Simulation summary

MoNbS2Se2 (P-6m2, no. 187), Bi(Mo) center, 1 in 4
functional: r2SCAN+rVV10
remark: doubtful
density of states within about 0.4 eV of the Fermi energy: 0.572 states/eV per atom

Si2SnGeO8 (Cmm2, no. 35), V(Si)^{×} center (site 2 of 2), 24-atom cell, from the pure elements
functional: MACE-MPA-0 (machine-learned potential)
E_f: 13.1 eV